the gas-phase dissociation MoBr2(CO)2 → MoBr2(CO) + CO by B2GP-PLYP-D3(BJ)//ωB97X-D3(BJ) (remark: not checked against measurements) → bond dissociation energy D_0 1.99 eV